Simulation summary

Calculations on VZnHgGa [I4/mmm, #139] with r²SCAN+rVV10 yield a mean density of states in a window of roughly ±0.4 eV centred on E_F of 0.436 states/eV per atom.

With PET-MAD-S 1.6 (machine-learned potential), we obtain for Rb₂Se₅ [C2/m, #12] an isotropic shear modulus μ (Hill approximation) of 9.68 GPa, a Hill Young's modulus E_H of 24.31 GPa, a ν_VRH of 0.256, a polycrystalline P-wave velocity of 2.638 km s⁻¹, a transverse elastic wave velocity in the polycrystal of 1.512 km s⁻¹ and an elastic Debye temperature θ_D of 158.0 K.

With r²SCAN, we obtain for Ti₃Sn₂N₅ [C2/m, #12] ((010)-plane biaxial strain: -3%) a mean density of states in a window of roughly ±0.2 eV centred on E_F of 0.417 states/eV per atom, a total energy per atom referenced to zero strain of 19.93 meV/atom and an average in-plane normal stress (+ tensile, − compressive) of -9.169 GPa.

With SCC-DFTB (tight binding), we obtain for Ag5Si [Amm2] (+3% uniaxial strain along [100]) a theoretical band gap E_g of 0.0 eV.

Calculations on Be₂Zn₅S₅Se₂ [R3m, #160] with GGA-PBEsol yield an average volume per atom of 19 Å³ per atom.

Calculations on CuCd₂GaSe₄ [Pmn2₁, #31] with evGW@r²SCAN yield a theoretical band gap E_g of 1.0 eV.

With GGA-PBEsol, we obtain for FeCr₂SnO₆ [R3, #146] a mean density of states in a window of roughly ±0.2 eV centred on E_F of 0.503 states/eV per atom, a spin polarization around the Fermi energy of 98.99 % and a highest spin magnetic moment among all atomic sites of 3.507 μB.

Calculations on Fe2Pt7 [P-31m] with MACE-MPA-0 (machine-learned potential) yield a single-crystal elastic constant C44 of 68.63 GPa, a ν_VRH of 0.355, a polycrystalline P-wave velocity of 4.309 km s⁻¹, a transverse elastic wave velocity in the polycrystal of 2.045 km s⁻¹ and an elastic Debye temperature θ_D of 277.4 K.

Calculations on Ga₂AlB₃N₆ [P-62m, #189] with SCAN (remark: doubtful) yield a directionally averaged hole effective mass (harmonic mean) of 0.690 m_0.

Calculations on TlOBr [Pmmn] with CAM-B3LYP yield a theoretical direct band gap of 4.295 eV.

Calculations on RbKS₅ [Cm, #8] with r²SCAN yield a formation energy per atom of -0.7 eV per atom.

Calculations on SrCd₂As₂ [P-3m1, #164] (uniaxial [0001] strain of +1.6%) with DFT-LDA yield a lowest optical phonon frequency at Γ (imaginary shown as negative) of 61.99 1/cm.

Calculations on Nb10Mo [C2/m] with PET-OMat-S (machine-learned potential) yield a formation energy per atom of 0.0 eV per atom.

With r²SCAN, we obtain for ScAgLi₂ [Fm-3m, #225] a formation energy per atom of 0.0 eV per atom.

With HSE, we obtain for Ba₂BiI [R-3m, #166] a single-crystal elastic constant C33 of 25.31 GPa, a single-crystal elastic constant C44 of 11.96 GPa, a ν_VRH of 0.260, a polycrystalline P-wave velocity of 2.532 km s⁻¹, a transverse elastic wave velocity in the polycrystal of 1.443 km s⁻¹ and an elastic Debye temperature θ_D of 131.9 K.

Calculations on AlInTa2O8 [Cm] with GGA-PBEsol yield a directionally averaged hole effective mass (harmonic mean) of 2.853 m_0.

Calculations on SrCu₂GeSe₄ [I-42m, #121] with SevenNet-l3i5 (machine-learned potential) yield an isotropic shear modulus μ (Hill approximation) of 10.40 GPa, a Hill Young's modulus E_H of 28.74 GPa, a single-crystal elastic constant C11 of 77.63 GPa, a single-crystal elastic constant C12 of 54.97 GPa, a single-crystal elastic constant C13 of 38.78 GPa and a single-crystal elastic constant C33 of 32.36 GPa.

With PET-OMat-S (machine-learned potential), we obtain for Pu2Rh2In [P4/mbm] an average volume per atom of 21 Å³ per atom.

With r²SCAN, we obtain for γ-Nb₄N₃ [I4/mmm, #139] (shear strain of +4.5% between the [001] and [100] directions) an average nearest-neighbor distance ⟨d_NN⟩ of 2.173 Å, a shortest Nb–neighbor distance in the first coordination shell of 2.154 Å and a maximum distance from Nb to its first-shell neighbors of 2.231 Å.

Calculations on Y₂NiZnO₆ [R-3, #148] with HSE yield a ρ_calc of 6.149 g cm⁻³, an average nearest-neighbor distance ⟨d_NN⟩ of 1.949 Å, a unit-cell parameter a of 5.438 Å, a length of lattice vector c of 12.59 Å and a mean Ni-site bond distance (CN = 6) of 1.855 Å.

Calculations on NbMoSi [Pnma] with PET-OMat-S (machine-learned potential) yield an isotropic shear modulus μ (Hill approximation) of 107.2 GPa, a Hill Young's modulus E_H of 274.0 GPa, a ν_VRH of 0.278, a polycrystalline P-wave velocity of 6.751 km s⁻¹, a transverse elastic wave velocity in the polycrystal of 3.742 km s⁻¹ and an elastic Debye temperature θ_D of 495.7 K.

Calculations on Fe₅Pt₆Mn [Cmmm, #65] with r²SCAN yield a net spin moment of 1.9 μ_B/atom.

With GGA-PBEsol, we obtain for Ni₂Mo₃O₈ [P6₃mc, #186] (remark: doubtful: this method may have relaxed the cell to another structure than the given one) a net spin moment of 0.3 μ_B/atom.

With DFT-LDA, we obtain for Cu₃BiS₄ [P-43m, #215] a theoretical band gap E_g of 0.0 eV.